DFT results

Crystal & Space group & Case & Functional & Largest magnetic moment on any atom calculated with PBEsol+U+V [μ_B] \\
\hline
popovite (As₂Cu₅O₁₀) & - & element: Cu & PBEsol+U+V (U and V by linear response) & 0.72 \\
CuO₆Sr₂Te & I4/m, #87 & element: Cu & PBEsol+U+V (U and V by linear response) & 0.75 \\
2H-BaCoO₃ & - & element: Co & PBEsol+U+V (U and V by linear response) & 1.18 \\